We ran r2SCAN with HSE06 band edges on LaPt5 on ZnTe(110) (remark: this method failed its lab check) and found that its electron barrier is 1.11 eV and its hole barrier is 0.85 eV.

We ran r2SCAN with hybrid band edges on the a-Al<sub>2</sub>Sn<sub>2</sub>O<sub>7</sub>–GaN interface (remark: a learned potential made the glass; this method failed a lab check: barrier for electrons) and found that its electron barrier is -0.096 eV.